| Compound | Case | Theory | Remark | Log10 of the backward rate constant in s⁻¹ (300 °C, per site at unit coverages) |
|---|---|---|---|---|
| reaction Ru(EtCp)(dmpd)* + H* → Ru(EtCp)* + Hdmpd* on Ru(0001) | Hdmpd: 2,4-dimethyl-1,3-pentadiene, dmpd: 2,4-dimethylpentadienyl | harmonic transition-state theory on rev-vdW-DF2 | this method missed its lab check on barriers; the path may rise further; only an estimate, as no saddle converged | -15.9 |